Calculated properties

Q: What does r²SCAN+rVV10 give for the ligand transfer Cl* + BBr3 → Br* + BClBr2, which hands Br to a top Hf atom (originally bonded to 4 O and 3 Cl) on chlorine-terminated m-HfO2(-111) with a Cl surface density of 9.2 nm⁻² (A = 1.31 nm² per surface cell) (remark: includes the strain of a crowded layer)?
A: The Br-Hf distance at the transition state (a bond that the reaction forms) is 2.92 Å, the B-Cl distance at the transition state (a bond that the reaction forms) is 1.86 Å, the B-Br distance at the transition state (a bond that the reaction breaks) is 2.11 Å, the Cl-Hf distance at the transition state (a bond that the reaction breaks, shorter of two) is 3.39 Å, the Cl-Hf distance at the transition state (a bond that the reaction breaks, longer of two) is 3.87 Å and the lower bound on the transition state's imaginary frequency is 30 cm-1.